First-principles data

DFT (r2SCAN) run on tetragonal Al3Rh2Ru [P4/mmm] finished: formation enthalpy = -1.06 eV atom⁻¹
hybrid DFT (HSE06) run on cubic H6Rb3Rh [Fm-3m] finished: formation enthalpy = -0.38 eV atom⁻¹
AM05 run on orthorhombic LaOS [Cmce] (remark: doubtful: it includes the strain energy of another functional's geometry) finished: formation enthalpy = -2.58 eV atom⁻¹
DFT-PBEsol run on monoclinic BaLi2SSe2SnTe [Cm] finished: formation enthalpy = -1.12 eV atom⁻¹